formula & symmetry & case & method & remark & result \\
\hline
amorphous InGaZnO4 bearing 6.9 OH groups per square nanometer & - & F atom (in F4HOW; bonded to W; accepting an H bond from O; one of 4 alike) of the adsorbed product of the step O-WF5* + H2O → O-WF4(OH)* + HF (earlier: WF6 binds at O-H and loses F as HF), coverage 0.86 per nm² & r2SCAN ΔSCF on r2SCAN+rVV10 geometries & not checked against measurements; one small patch, and a learned potential made the glass; the surface is metastable, as it has a lower form; the product may have lower forms & core-level F 1s binding-energy shift (relative to F bonded to W in gaseous WF6) -3.51 eV; initial-state part of the F 1s shift (relative to F bonded to W in gaseous WF6) -2.27 eV; final-state (screening) part of the F 1s shift (relative to F bonded to W in gaseous WF6) -1.24 eV \\
monoclinic hafnium oxide & P21/c & complex formed by a C-on-O substitution and a F-on-O substitution, charge -1, on the O site with 4 Hf at 2.14 to 2.25 Å and the O site with 3 Hf at 2.04 to 2.14 Å, atom: F with 3 Hf at 2.08 to 2.34 Å, 3 O at 2.54 to 2.68 Å and 1 C at 2.60 Å, part of the defect & r2SCAN ΔSCF & such values missed their lab check, which had only other elements & core-level F 1s binding-energy shift (relative to F on O's site at charge +1) -0.96 eV; initial-state part of the F 1s shift (relative to F on O's site at charge +1) -0.85 eV; final-state (screening) part of the F 1s shift (relative to F on O's site at charge +1) -0.11 eV \\
adsorbate-free Ir (111) facet & - & F atom (bonded to Ir of the surface; one of 3 alike) of reacted ClF3 (split into Cl (on Ir) and 3 × F (on Ir)), coverage 0.98 per nm² & r2SCAN ΔSCF on r2SCAN+rVV10 geometries & not checked against measurements; other products may be lower & core-level F 1s binding-energy shift (relative to F bonded to Cl in gaseous ClF3, the mean over its unlike such atoms, after adding the adsorbate-free surface's work function) -5.82 eV; initial-state part of the F 1s shift (relative to F bonded to Cl in gaseous ClF3, the mean over its unlike such atoms, after adding the adsorbate-free surface's work function) -2.44 eV; final-state (screening) part of the F 1s shift (relative to F bonded to Cl in gaseous ClF3, the mean over its unlike such atoms, after adding the adsorbate-free surface's work function) -3.38 eV \\
α-cristobalite SiO2 (101) with silanol number α_OH = 4.9 nm⁻² (single silanols) & - & F atom (bonded to Si; accepting an H bond from O; one of 2 alike) of intact adsorbed SiF2, coverage 0.61 per nm² & HSE06 ΔSCF on r2SCAN+rVV10 geometries & not checked against measurements; at best metastable, as a reacted form is lower & core-level F 1s binding-energy shift (relative to F bonded to Si in gaseous SiF2) -1.45 eV \\
adsorbate-free Rh (111) facet & - & F atom (bonded to Mo; F-Mo 1.85 Å) of intact adsorbed MoF6, coverage 1.01 per nm² & RPBE ΔSCF on r2SCAN+rVV10 geometries & not checked against measurements & core-level F 1s binding-energy shift (relative to F bonded to Mo in gaseous MoF6, after adding the adsorbate-free surface's work function) -4.49 eV \\
amorphous Al2O3 with 7.2 OH per nm² & - & F atom (bonded to Hf; one of 3 alike) of intact adsorbed HfF4, coverage 0.90 per nm² & HSE06 ΔSCF on r2SCAN+rVV10 geometries & not checked against measurements; one small patch, and a learned potential made the glass; the surface is metastable, as it has a lower form; a bond of the surface opens & core-level F 1s binding-energy shift (relative to F bonded to Hf in gaseous HfF4) -3.48 eV \\
bare C54-TiSi2(001) & - & F atom (bonded to C, and to Ti of the surface) of intact adsorbed CHF3, coverage 0.64 per nm² & r2SCAN ΔSCF on r2SCAN+rVV10 geometries & not checked against measurements; the thin slab distorts; the surface is metastable, as it has a lower form & core-level F 1s binding-energy shift (relative to F bonded to C in gaseous CHF3, after adding the adsorbate-free surface's work function) -1.92 eV; initial-state part of the F 1s shift (relative to F bonded to C in gaseous CHF3, after adding the adsorbate-free surface's work function) 1.02 eV; final-state (screening) part of the F 1s shift (relative to F bonded to C in gaseous CHF3, after adding the adsorbate-free surface's work function) -2.94 eV \\
4H-silicon carbide & P63mc & complex formed by a F-on-C substitution and a F interstitial, 4H polytype, charge +2, on the C site with 4 Si at 1.89 Å, atom: F with 2 Si at 1.76 to 1.80 Å and 1 F at 2.03 Å, part of the defect & r2SCAN ΔSCF & such values missed their lab check, which had only other elements & core-level F 1s binding-energy shift (relative to F on C's site at charge +1) 0.56 eV; initial-state part of the F 1s shift (relative to F on C's site at charge +1) 0.24 eV; final-state (screening) part of the F 1s shift (relative to F on C's site at charge +1) 0.32 eV \\